Calculated properties

Al_4/Si(100)-p(2×2), clean, asymmetric dimers, best structure from the search, no reaction with the substrate | DFT-PBEsol (remark: the same calculation in r2SCAN+rVV10 missed its lab check) | energy released per atom when isolated adatoms aggregate into the cluster (positive if exothermic): 0.48 eV | E_(N−1) + E1 − EN (adsorbed clusters and isolated adatom): 0.53 eV | energy per atom relative to the bulk metal: -0.03 eV | energy required to break up into separate 2- and 2-atom clusters on the surface: 0.29 eV